derived from HSE06, and from the study of self-trapping (r²SCAN, with the carrier's self-interaction removed), with any spin-orbit correction gives monoclinic Al<sub>2</sub>SeS<sub>2</sub> [Cc] a calculated bandgap with any SOC correction, minus the depth of the hole polaron level of 2.56 eV.
derived from HSE06, and from the study of self-trapping (r²SCAN, with the carrier's self-interaction removed), with any spin-orbit correction predicts that Zn3V2O8 [Cmce] has a calculated bandgap with any SOC correction, minus the depth of the hole polaron level of 3.78 eV.
derived from HSE06, and from the study of self-trapping (r²SCAN, with the carrier's self-interaction removed), with any spin-orbit correction predicts that KIn(CN)4 [I41/a] has a calculated bandgap with any SOC correction, minus the depth of the hole polaron level of 1.58 eV.
derived from HSE06, and from the study of self-trapping (r²SCAN, with the carrier's self-interaction removed), with any spin-orbit correction gives Ca2GeO4 [Pnma] a calculated bandgap with any SOC correction, minus the depth of the hole polaron level of 3.39 eV.
derived from HSE06, and from the study of self-trapping (r²SCAN, with the carrier's self-interaction removed), with any spin-orbit correction predicts that Ba2RuO5 [I4mm] has a calculated bandgap with any SOC correction, minus the depth of the hole polaron level of 1.32 eV.
derived from HSE06, and from the study of self-trapping (r²SCAN, with the carrier's self-interaction removed), with any spin-orbit correction gives triclinic BaGa<sub>2</sub>SiS<sub>6</sub> [P1] a calculated bandgap with any SOC correction, minus the depth of the hole polaron level of 2.74 eV.
derived from HSE06, and from the study of self-trapping (r²SCAN+rVV10, with the carrier's self-interaction removed), with any spin-orbit correction gives tetragonal HoVO<sub>4</sub> [I4<sub>1</sub>/amd] (remark: 4f levels left out) a calculated bandgap with any SOC correction, minus the depth of the hole polaron level of 3.66 eV.
derived from HSE06, and from the study of self-trapping (r²SCAN, with the carrier's self-interaction removed), with any spin-orbit correction predicts that monoclinic ZrO<sub>2</sub> [P2<sub>1</sub>/c] has a calculated bandgap with any SOC correction, minus the depth of the hole polaron level of 3.95 eV.
derived from HSE06, and from the study of self-trapping (r²SCAN+rVV10, with the carrier's self-interaction removed), with any spin-orbit correction predicts that monoclinic KV<sub>3</sub>O<sub>8</sub> [P2<sub>1</sub>/m] has a calculated bandgap with any SOC correction, minus the depth of the hole polaron level of 2.13 eV.
derived from HSE06, and from the study of self-trapping (r²SCAN, with the carrier's self-interaction removed), with any spin-orbit correction gives cubic SrTiO3 [Pm-3m] a calculated bandgap with any SOC correction, minus the depth of the hole polaron level of 2.44 eV.
derived from HSE06, and from the study of self-trapping (r²SCAN+rVV10, with the carrier's self-interaction removed), with any spin-orbit correction predicts that alpha-Bi<sub>2</sub>O<sub>2</sub>(SeO<sub>3</sub>) has a calculated bandgap with any SOC correction, minus the depth of the hole polaron level of 2.53 eV.
derived from HSE06, and from the study of self-trapping (r²SCAN, with the carrier's self-interaction removed), with any spin-orbit correction gives triclinic K<sub>4</sub>Bi<sub>2</sub>O<sub>5</sub> [P-1] a calculated bandgap with any SOC correction, minus the depth of the hole polaron level of 2.31 eV.